Computed values

Ca-doped, O-deficient tetragonal ZrO₂ (P42/nmc) with Ca on 6.25% of cation sites and compensating vacancies on 3.12% of O sites, film constrained in plane to the (001) net of the polar phase, biaxially strained by -2%, own lowest-energy orientation, alloy modeled by one Zr₃₀Ca₂O₆₂ SQS by GGA-PBEsol (remark: the same calculation in r2SCAN+rVV10 missed its lab check) -> mean strain-clamped static permittivity, electronic plus ionic 38.1, total (electronic + ionic) out-of-plane dielectric constant at fixed strain, with the fourfold axis normal to the film 23.7, smallest principal component of the clamped static dielectric tensor 23.6, intermediate principal low-frequency dielectric constant at constant strain, ionic plus electronic 41.5, largest principal low-frequency dielectric constant, clamped (fixed strain) 49.1
polar orthorhombic (space group No. 29) HfO₂ with Si on 6.25% of cation sites and uncompensated V_O on 3.12% of the O sublattice, stress-free, Hf₃₀Si₂O₆₂ SQS supercell, one configuration by r²SCAN (remark: not checked against measurements) -> mean strain-clamped static permittivity, electronic plus ionic 22.4, tr(ε∞)/3 4.96, low-frequency dielectric constant along [100], the long axis, at constant strain 19.3, constant-strain static dielectric constant, b-axis component 24.6, static dielectric constant along the polar c axis at fixed strain 23.4
polar orthorhombic (Pca21) HfO₂ with N on 3.12% of the anion sites and compensating vacancies on 1.56% of the O sites, (111) thin film biaxially strained by +2%, Hf₃₂O₆₁N₂ simulation cell by LDA (remark: not checked against measurements) -> mean strain-clamped static permittivity, electronic plus ionic 23.1, out-of-plane static dielectric constant at fixed strain 21.4, tr(ε∞)/3 5.23, low-frequency dielectric constant along [100], the long axis, at constant strain 20.6, constant-strain static dielectric constant, b-axis component 24.8, static dielectric constant along the polar c axis at fixed strain 24.0
polar orthorhombic HfO₂ (space group Pca2_1) with 6.25% of the cations replaced by Y and 6.25% by Nb, (001) layer biaxially strained by +2%, one Hf₂₈Y₂Nb₂O₆₄ quasirandom cell, no configurational averaging by r²SCAN (remark: not checked against measurements) -> mean strain-clamped static permittivity, electronic plus ionic 26.1, out-of-plane static dielectric constant at fixed strain 26.8, tr(ε∞)/3 4.75, low-frequency dielectric constant along [100], the long axis, at constant strain 20.9, constant-strain static dielectric constant, b-axis component 30.6, static dielectric constant along the polar c axis at fixed strain 26.8
Mo-doped m-HfO₂ (space group P21/c), 12.5% Mo and 6.25% charge-compensating vacancies on the cation sites, stress-free, Hf₂₆Mo₄O₆₄ SQS supercell, one configuration by HSE -> mean strain-clamped static permittivity, electronic plus ionic 18.9, smallest principal component of the clamped static dielectric tensor 15.7, intermediate principal low-frequency dielectric constant at constant strain, ionic plus electronic 19.3, largest principal low-frequency dielectric constant, clamped (fixed strain) 21.6
polar orthorhombic (Pca21) ZrO₂ with 6.25% Ge on the cation sites, the dopants filling adjacent cation planes in turn, normal to the b axis, no applied stress or strain, modeled with a Zr₃₀Ge₂O₆₄ cell by GGA-PBEsol (remark: linear only in small fields; functionals disagree widely) -> mean strain-clamped static permittivity, electronic plus ionic 28.2, low-frequency dielectric constant along [100], the long axis, at constant strain 21.9, constant-strain static dielectric constant, b-axis component 29.6, static dielectric constant along the polar c axis at fixed strain 33.1
tetragonal (P42/nmc) HfO2 with Al on 6.25% of the cation sites and Ta on 6.25% of the cation sites, clamped to the polar phase's (001) plane at -2% biaxial strain, in its own lowest orientation, one quasi-random Hf28Al2Ta2O64 cell by r2SCAN+rVV10 (remark: this method missed its lab check; the tetragonal cell is distorted, and is tetragonal only on average) -> mean strain-clamped static permittivity, electronic plus ionic 23.6, total (electronic + ionic) out-of-plane dielectric constant at fixed strain, with the fourfold axis normal to the film 17.0, smallest principal component of the clamped static dielectric tensor 17.0, intermediate principal low-frequency dielectric constant at constant strain, ionic plus electronic 23.7, largest principal low-frequency dielectric constant, clamped (fixed strain) 30.2
polar orthorhombic ZrO₂ (space group Pca2_1) with 6.25% of the cations replaced by Ca and 6.25% by W, stress-free, Zr₂₈Ca₂W₂O₆₄ SQS supercell, one configuration by HSE -> mean strain-clamped static permittivity, electronic plus ionic 27.1, low-frequency dielectric constant along [100], the long axis, at constant strain 21.8, constant-strain static dielectric constant, b-axis component 29.4, static dielectric constant along the polar c axis at fixed strain 30.2
magnesium and tantalum co-doped ZrO₂, monoclinic P21/c polymorph, 3.12% and 6.25% of cation sites respectively, stress-free, Zr₂₉Ta₂MgO₆₄ SQS supercell, one configuration by r²SCAN -> mean strain-clamped static permittivity, electronic plus ionic 20.5, smallest principal component of the clamped static dielectric tensor 16.8, intermediate principal low-frequency dielectric constant at constant strain, ionic plus electronic 21.5, largest principal low-frequency dielectric constant, clamped (fixed strain) 23.2
polar orthorhombic (Pca21) Hf₀.₅Zr₀.₅O₂ with Ge on 18.8% of the cation sites, stress-free, Hf₁₃Zr₁₃Ge₆O₆₄ SQS supercell, one configuration by r2SCAN+rVV10 (remark: the polar phase is strongly distorted; the cell is held, and may deform if free) -> mean strain-clamped static permittivity, electronic plus ionic 30.9, low-frequency dielectric constant along [100], the long axis, at constant strain 19.9, constant-strain static dielectric constant, b-axis component 36.6, static dielectric constant along the polar c axis at fixed strain 36.1
polar orthorhombic (Pca21) HfO2 with Si on 6.25% of the cation sites and uncompensated vacancies on 1.56% of the O sites, stress-free, one quasi-random Hf30Si2O63 cell by LDA (remark: not checked against measurements) -> mean strain-clamped static permittivity, electronic plus ionic 22.7, tr(ε∞)/3 5.36, low-frequency dielectric constant along [100], the long axis, at constant strain 19.0, constant-strain static dielectric constant, b-axis component 25.1, static dielectric constant along the polar c axis at fixed strain 24.0
monoclinic P21/c Hf₀.₅Zr₀.₅O₂ doped with 6.25% Ti on the cation sites, film constrained in plane to the (111) net of the polar phase, biaxially strained by -1%, own lowest-energy orientation, alloy modeled by one Hf₁₅Zr₁₅Ti₂O₆₄ SQS by GGA-PBEsol (remark: not checked against measurements; the monoclinic phase is strongly distorted) -> mean strain-clamped static permittivity, electronic plus ionic 24.2, low-frequency clamped dielectric constant normal to the film, long axis at about 55° and twofold axis at about 55° to the normal, normal within its acute angle 22.2, tr(ε∞)/3 5.22, smallest principal component of the clamped static dielectric tensor 17.2, intermediate principal low-frequency dielectric constant at constant strain, ionic plus electronic 23.9, largest principal low-frequency dielectric constant, clamped (fixed strain) 31.5
monoclinic P21/c HfO₂ with 6.25% cation-site Gd doping and 1.56% of O sites vacant for charge compensation, film constrained in plane to the (001) net of the polar phase, biaxially strained by -3%, own lowest-energy orientation, alloy modeled by one Hf₃₀Gd₂O₆₃ SQS by LDA (remark: not checked against measurements) -> mean strain-clamped static permittivity, electronic plus ionic 16.4, static κ normal to the film at fixed strain, long axis out-of-plane, 2-fold axis in-plane 14.4, tr(ε∞)/3 4.98, smallest principal component of the clamped static dielectric tensor 14.2, intermediate principal low-frequency dielectric constant at constant strain, ionic plus electronic 17.0, largest principal low-frequency dielectric constant, clamped (fixed strain) 18.1
a (101) superlattice of rutile TiO2 and SiO2, 1 and 3 cation planes in turn, stress-free, space group P21, the ideal rutile cell's axes, single domain at 0 K and fixed strain by LDA (remark: the same calculation in r2SCAN+rVV10 missed its lab check; functionals disagree on how polar it is; the cell is polar, so this may be a frozen ferroelectric's response; undoped rutile TiO2 comes out much too soft) -> isotropic average of the static dielectric tensor 31.8, total (electronic + ionic) out-of-plane dielectric constant 15.8, static κ along the a axis 36.7, b-axis static k value 41.8, static relative permittivity along the c axis 16.8
Ca-doped, O-deficient tetragonal Hf₀.₅Zr₀.₅O₂ (P42/nmc) with Ca on 3.12% of cation sites and compensating vacancies on 1.56% of O sites, film constrained in plane to the (001) net of the polar phase, biaxially strained by 0%, own lowest-energy orientation, alloy modeled by one Zr₁₆Hf₁₅CaO₆₃ SQS by r2SCAN+rVV10 (remark: this method missed its lab check; functionals disagree widely) -> mean strain-clamped static permittivity, electronic plus ionic 63.1, static permittivity normal to the film at fixed strain, with its fourfold axis in the film's plane 83.5, smallest principal component of the clamped static dielectric tensor 19.0, intermediate principal low-frequency dielectric constant at constant strain, ionic plus electronic 83.4, largest principal low-frequency dielectric constant, clamped (fixed strain) 87.0
perovskite CaTiO3 with 6 Y for Ca and 6 Al for Ti in 8 formula units, one quasi-random cell, stress-free, space group Pm, pseudocubic axes a ≤ b ≤ c, single domain at 0 K and fixed strain by r2SCAN+rVV10 with PBEsol's Born charges and ε∞ (remark: this method missed its lab check; the perovskite cell's tilts and polarity may come from its cation order; r2SCAN+rVV10 overestimates undoped CaTiO3's permittivity) -> isotropic average of the static dielectric tensor 21.6, static κ along the a axis 24.2, b-axis static k value 20.7, static relative permittivity along the c axis 20.1
tetragonal (P42/nmc) HfO2 with Ga on 18.8% of the cation sites and compensating vacancies on 4.69% of the O sites, stress-free, one quasi-random Hf26Ga6O61 cell by LDA (remark: the same calculation in r2SCAN+rVV10 missed its lab check; the tetragonal cell is distorted, and is tetragonal only on average) -> mean strain-clamped static permittivity, electronic plus ionic 23.1, smallest principal component of the clamped static dielectric tensor 18.6, intermediate principal low-frequency dielectric constant at constant strain, ionic plus electronic 23.6, largest principal low-frequency dielectric constant, clamped (fixed strain) 27.1
(B, H) co-doped rutile TiO₂ (1 Ti-site B and 1 interstitial H in 8 f.u.), minimum-energy configuration among those tried, relaxed to σ = 0, SG P1, ideal rutile axes a ≤ b, one domain, 0 K, constant strain by GGA-PBEsol (remark: the same calculation in r2SCAN+rVV10 missed its lab check; the cell is polar, so this may be a frozen ferroelectric's response; undoped rutile TiO2 comes out much too soft) -> isotropic average of the static dielectric tensor 84.4, static κ along the a axis 79.8, b-axis static k value 92.7, static relative permittivity along the c axis 80.6
Hf₀.₅Zr₀.₅O₂ (polar orthorhombic Pca2₁) doped with Co on 6.25% of the cation sublattice and charge-balanced by vacancies on 3.12% of O sites, stress-free, Hf₁₅Zr₁₅Co₂O₆₂ SQS supercell, one configuration by GGA-PBEsol (remark: the gap is narrow, which makes responses unsure) -> mean strain-clamped static permittivity, electronic plus ionic 24.2, low-frequency dielectric constant along [100], the long axis, at constant strain 21.2, constant-strain static dielectric constant, b-axis component 25.4, static dielectric constant along the polar c axis at fixed strain 26.0
SrTiO₃/CaZrO₃ superlattice (perovskite structure, (111) orientation), 3 and 1 cation planes in turn, stress-free, space group R3, pseudocubic axes a ≤ b ≤ c, single domain at 0 K and fixed strain by r2SCAN+rVV10 with PBEsol's Born charges and ε∞ (remark: this method missed its lab check; the cell is polar, so this may be a frozen ferroelectric's response; omits the quantum motion that keeps real SrTiO3 non-polar) -> isotropic average of the static dielectric tensor 72.3, total (electronic + ionic) out-of-plane dielectric constant 66.2, static κ along the a axis 71.9, b-axis static k value 72.5, static relative permittivity along the c axis 72.7
monoclinic (P21/c) HfO2 with Sc on 6.25% of the cation sites, compensating vacancies on 1.56% of the O sites and uncompensated vacancies on 1.56% of the O sites, stress-free, one quasi-random Hf30Sc2O62 cell by r²SCAN (remark: not checked against measurements) -> mean strain-clamped static permittivity, electronic plus ionic 17.6, tr(ε∞)/3 4.69, smallest principal component of the clamped static dielectric tensor 14.8, intermediate principal low-frequency dielectric constant at constant strain, ionic plus electronic 18.2, largest principal low-frequency dielectric constant, clamped (fixed strain) 19.7
rutile TiO₂ supercell (16 formula units) containing 1 oxygen vacancy and 2 Al substituting for Ti, pseudomorphic (101) film on MoO₂, lowest-energy arrangement identified, space group P1, parent rutile axes, single-domain constant-strain response at 0 K by r2SCAN+rVV10 with PBEsol's Born charges and ε∞ (remark: this method missed its lab check; the rutile cell can't hold a distortion that may lower it; for one orientation of the dopants; the cell is polar, so this may be a frozen ferroelectric's response; undoped rutile TiO2 comes out much too soft) -> isotropic average of the static dielectric tensor 124, static relative permittivity along the film normal 105, static κ along the a axis 112, b-axis static k value 134, static relative permittivity along the c axis 126
polar orthorhombic (Pca21) HfO2 with Sc on 12.5% of the cation sites and compensating vacancies on 3.12% of the O sites, stress-free, one quasi-random Hf28Sc4O62 cell by HSE -> mean strain-clamped static permittivity, electronic plus ionic 21.1, low-frequency dielectric constant along [100], the long axis, at constant strain 18.8, constant-strain static dielectric constant, b-axis component 21.1, static dielectric constant along the polar c axis at fixed strain 23.4
perovskite SrTiO3 with 1 Sr vacancy and 1 O vacancy in 4 formula units, lowest arrangement found, stress-free, space group Cm, pseudocubic axes a ≤ b ≤ c, single domain at 0 K and fixed strain by LDA (remark: the same calculation in r2SCAN+rVV10 missed its lab check; a very soft mode makes the permittivity uncertain along one axis; functionals disagree over twofold along one direction; functionals disagree on whether it's polar; the cell is polar, so this may be a frozen ferroelectric's response; omits the quantum motion that keeps real SrTiO3 non-polar) -> isotropic average of the static dielectric tensor 157, static κ along the a axis 38.7, b-axis static k value 21.9, static relative permittivity along the c axis 410